Computed values

Crystal & Space group & Case & Theory & Remark & Electron effective mass m* [m₀] \\
\hline
AlGaInP$_{3}$ & Cm & under uniaxial strain of -1.5% in the [010] direction & r2SCAN meta-GGA & doubtful & 0.36 \\
InSc$_{2}$YN$_{4}$ & Cm & under uniaxial strain of +1.5% in the [100] direction, other dimensions fixed & DFT (PBEsol) & doubtful & 0.41 \\
Zn$_{3}$Mg$_{2}$O$_{5}$ & Cm & +1.5% [010]/[001] shear strain & DFT (PBEsol) & - & 0.24 \\
SnSi$_{7}$C$_{8}$ & P3m1 & +6.75% [11$\bar{2}$0]/[0001] shear strain & DFT (PBE) & - & 0.45 \\
Nb$_{2}$LiNaO$_{6}$ & R3 & -3.6% equibiaxial strain in (0001) & DFT (PBEsol) & doubtful: the result may have an error that comes from the set-up or the analysis & 1.53 \\
AlIn$_{2}$ScO$_{6}$ & R3 & - & DFT (PBE) & - & 0.32 \\
Ta3NbO10 & Amm2 & +1% uniaxial strain along [100] & DFT (PBE) & - & 0.84 \\
Li$_{5}$AuCl$_{6}$ & R3 & - & DFT (PBE) & - & 0.60 \\